Simulation summary

* cubic Ba2RhZrO6 (Fm-3m): DFT-r2SCAN calculated electronic band gap 0.00 eV